DFT results

According to r2SCAN, Si [Pm-3m] (at 5 GPa) has a DOS within ~0.2 eV of EF of 0.385 states/eV per atom and an average Fermi velocity of 13.72 10⁵ m/s.

According to PBE, SnGe [Pmma, #51] has a unit-cell parameter a of 4.371 angstrom, a b-axis lattice constant of 4.393 angstrom, a c-axis length of 6.244 angstrom, a density ρ of 5.300 g/cc, a mean nearest-neighbour distance of 2.633 angstrom and a shortest interatomic distance involving Sn of 2.687 angstrom.

At the TASK level, nickel phosphorus triselenide [R3, #146] (+1.5% biaxial (0001) strain at constant perpendicular cell length) shows a calculated min. direct gap of 1.375 eV. As measured, unstrained NiPSe3 (C2/m) has an optical gap of 1.2 eV.

According to PBE+D3(BJ), WMo2VS8 [P3m1] (+2% uniaxial strain along [11-20]) has a unit-cell parameter a of 3.153 angstrom, a c-axis length of 23.83 angstrom, a density ρ of 5.461 g/cc, a mean nearest-neighbour distance of 2.383 angstrom, a minimum first-shell distance around V of 2.344 angstrom and a longest V–neighbour distance in the first coordination sphere of 2.360 angstrom.